Computed values

r²SCAN predicts that tetragonal Zn5YBa4 (space group P4/mmm) has a Drude plasma frequency of 3.95 eV, an RMS Fermi velocity of 5.09 ×10⁵ m/s, an electrical resistivity times electron MFP of 16.7 ×10⁻¹⁶ Ω m², a minimum plasma frequency of 2.80 eV, a maximum plasma frequency of 4.42 eV and a figure of merit ρλ along the optimal transport axis of 13.3 ×10⁻¹⁶ Ω m².
r²SCAN predicts that tetragonal Al14Ru (space group P4_2/mnm) has a Drude plasma frequency of 4.38 eV, an RMS Fermi velocity of 5.23 ×10⁵ m/s, an electrical resistivity times electron MFP of 15.0 ×10⁻¹⁶ Ω m², a minimum plasma frequency of 4.27 eV, a maximum plasma frequency of 4.43 eV and a figure of merit ρλ along the optimal transport axis of 14.6 ×10⁻¹⁶ Ω m².